With PBEsol, we obtain for Ni<sub>3</sub>Cd<sub>3</sub>Te<sub>4</sub> (space group Pm) (-1.6% biaxial strain in the (010) plane) a distance from cadmium to the furthest atom in its first coordination sphere of 3.520 Å and a (010) out-of-plane strain of 1.216 %.
Calculations on CdHgTe2 (space group Pmc21) with r2SCAN yield a distance from cadmium to the furthest atom in its first coordination sphere of 2.846 Å.
Calculations on Cd<sub>6</sub>Se<sub>5</sub>Te (space group Cm) (+0.75% biaxial strain in the (010) plane) with r2SCAN yield a distance from cadmium to the furthest atom in its first coordination sphere of 2.829 Å and a (010) out-of-plane strain of -0.812 %.
With PBE+D3(BJ), we obtain for Cd<sub>2</sub>SnZnO<sub>4</sub> (space group Pmm2) (-0.5% uniaxial strain along [001]) a distance from cadmium to the furthest atom in its first coordination sphere of 2.234 Å.
With PBEsol, we obtain for Cd<sub>5</sub>Al<sub>3</sub> (space group Amm2) (-1% biaxial strain in the (001) plane) a distance from cadmium to the furthest atom in its first coordination sphere of 3.211 Å and a (001) out-of-plane strain of 1.229 %.
With PBEsol, we obtain for LiLaCdP2 (space group Pmmm) (at 2.5 GPa) a distance from cadmium to the furthest atom in its first coordination sphere of 2.824 Å and a volume change of -3.227 %.
With LDA, we obtain for Cd<sub>2</sub>ZnSeTe<sub>2</sub> (space group Imm2) a distance from cadmium to the furthest atom in its first coordination sphere of 2.753 Å.
With PBEsol, we obtain for Ag<sub>5</sub>CdSn<sub>2</sub> (space group Pmm2) a distance from cadmium to the furthest atom in its first coordination sphere of 3.148 Å.
With PBE, we obtain for ordered Mg<sub>0.5</sub>Cd<sub>0.5</sub>S<sub>0.75</sub>Se<sub>0.25</sub> (space group Cmmm) (-2% biaxial strain in the (010) plane) a distance from cadmium to the furthest atom in its first coordination sphere of 2.791 Å and a (010) out-of-plane strain of 1.549 %.
With PBEsol, we obtain for cadmium indate (CdIn<sub>2</sub>O<sub>4</sub>) (space group Imma) (-0.75% biaxial strain in the (001) plane) a distance from cadmium to the furthest atom in its first coordination sphere of 2.334 Å and a (001) out-of-plane strain of 1.005 %.
With PBE, we obtain for Y<sub>2</sub>CdZrO<sub>6</sub> (space group P2<sub>1</sub>/c) (+1.5% uniaxial strain along [100]) a distance from cadmium to the furthest atom in its first coordination sphere of 2.224 Å and a mean lateral strain ε<sub>lat</sub> of -0.357 %.
With PBEsol, we obtain for Cd<sub>3</sub>Se<sub>2</sub>Te (space group Cmc2<sub>1</sub>) (+2% biaxial strain in the (010) plane) a distance from cadmium to the furthest atom in its first coordination sphere of 2.828 Å and a (010) out-of-plane strain of -1.724 %.
Calculations on ordered Pb<sub>4</sub>CdS<sub>2.5</sub>Te<sub>2.5</sub> (space group Cm) (-1% uniaxial strain along [100]) with PBE yield a distance from cadmium to the furthest atom in its first coordination sphere of 2.931 Å and a mean lateral strain ε<sub>lat</sub> of 0.144 %.
Calculations on ordered CdS<sub>0.5</sub>Te<sub>0.5</sub> (space group Cm) (+3% biaxial strain in the (010) plane) with r2SCAN yield a distance from cadmium to the furthest atom in its first coordination sphere of 2.896 Å and a (010) out-of-plane strain of -2.575 %.
With r2SCAN, we obtain for Cd<sub>3</sub>Mg<sub>4</sub>O<sub>7</sub> (space group Imm2) (+0.5% uniaxial strain along [010]) a distance from cadmium to the furthest atom in its first coordination sphere of 2.221 Å and a mean lateral strain ε<sub>lat</sub> of -0.183 %.
With PBEsol, we obtain for Cd5HgS6 (space group Cm) (+1.5% biaxial strain in the (001) plane) a distance from cadmium to the furthest atom in its first coordination sphere of 2.545 Å and a (001) out-of-plane strain of -1.373 %.
Calculations on CdMnSe<sub>2</sub> (space group Cm) (+0.75% uniaxial strain along [001]) with PBEsol yield a distance from cadmium to the furthest atom in its first coordination sphere of 2.641 Å and a mean lateral strain ε<sub>lat</sub> of -0.278 %.
With PBE, we obtain for ordered Mg<sub>0.4</sub>Cd<sub>0.6</sub>Se<sub>0.2</sub>Te<sub>0.8</sub> (space group Cm) (+1.5% uniaxial strain along [010]) a distance from cadmium to the furthest atom in its first coordination sphere of 2.874 Å and a mean lateral strain ε<sub>lat</sub> of -0.511 %.
Calculations on cadmium antimonide (CdSb) (space group Pbca) (+1.5% biaxial strain in the (001) plane) with LDA yield a distance from cadmium to the furthest atom in its first coordination sphere of 3.081 Å and a (001) out-of-plane strain of -1.319 %.
Calculations on ordered Mg<sub>0.5</sub>Cd<sub>0.5</sub>SnO<sub>2</sub> (space group Pm) (at 4 GPa) with PBE+D3(BJ) yield a distance from cadmium to the furthest atom in its first coordination sphere of 2.354 Å and a volume change of -6.795 %.
With PBEsol, we obtain for ordered Zn<sub>1.5</sub>Cd<sub>0.5</sub>SnO<sub>4</sub> (space group Pm) (-2.4% uniaxial strain along [001]) a distance from cadmium to the furthest atom in its first coordination sphere of 2.298 Å and a mean lateral strain ε<sub>lat</sub> of 0.614 %.
With r2SCAN, we obtain for cadmium germanium arsenide (CdGeAs<sub>2</sub>) (space group Aem2) a distance from cadmium to the furthest atom in its first coordination sphere of 2.690 Å.
With PBEsol, we obtain for ordered Cd<sub>0.5</sub>Zn<sub>0.5</sub>S<sub>0.5</sub>Se<sub>0.5</sub> (space group Pmm2) (+1.5% biaxial strain in the (100) plane) a distance from cadmium to the furthest atom in its first coordination sphere of 2.624 Å and a (100) out-of-plane strain of -1.287 %.
Calculations on Mg<sub>2</sub>CdZn<sub>3</sub>O<sub>6</sub> (space group Cm) (-0.5% biaxial strain in the (001) plane) with PBEsol yield a distance from cadmium to the furthest atom in its first coordination sphere of 2.163 Å and a (001) out-of-plane strain of 0.750 %.